DFT results

* c-In₂O₃, Cr_In, charge +2, spin 1/2, on the In site with 6 O at a mean 2.19 Å, about C2 symmetry, nucleus: In with 6 O at 2.12 to 2.32 Å, 3.35 Å from the atom with the most spin, mean of 2 alike: DD-PBE0 on HSE06 geometries CQ(¹¹⁵In) -95.1 MHz, Voronoi spin population of the atom 0.004 electrons